Simulation summary

DFT-PBEsol gives In at the Σ11 symmetric tilt grain boundary of bcc Mo with boundary plane (113) and tilt axis [1$\bar{1}$0] (one segregated atom for every 0.99 nm² of boundary) (remark: only its sign in r2SCAN was checked against measurements) a Rice-Wang change in the work of separation per solute atom (negative if embrittling) (solute at its most stable site on either fracture surface) of -1.14 eV.